CaZrCu2 (P4/mmm), Ta substituting for Zr, 1 in 8; HSE06; electronic DOS in a window of about ±0.4 eV centered on the Fermi energy: 0.655 states/eV per atom